Simulation summary

crystal & space group & case & functional & remark & work function Φ [eV] \\
\hline
tetragonal Ca4In2O & I41/amd & (001) surface, 6.8 Å thick film & HISS & doubtful & 3.1 \\
TiNbNi2Zn2 & P-3m1 & (11-20) surface, 8.5 Å film & HSE06 & - & 4.7 \\
NbWS4 & Cm & sheet, 1 layer & r2SCAN+rVV10 & - & 6.1 \\
Ca3YZr2N6 & - & (010) surface slab, ~10 Å thick ({11-20} of the parent hexagonal lattice), outermost Ca replaced by Cd & PBEsol & - & 5.0 \\
Sr3PdSn3Bi2 & - & (10-10) film, about 14 Å thick (on the ordered crystal's own axes), with Ba for the outermost Sr & HSE06 & doubtful & 2.5 \\
orthorhombic Rh2Pt & Pnma & (100) surface, 5.4 Å thick film & r2SCAN & - & 5.0 \\
Au2Al & - & (001) film, about 11 Å thick, with Cu for the outermost Au & WC & - & 4.4 \\
La2WMoC3 & Cm & (010) surface, 3.4 Å film & rev-vdW-DF2 & - & 2.3 \\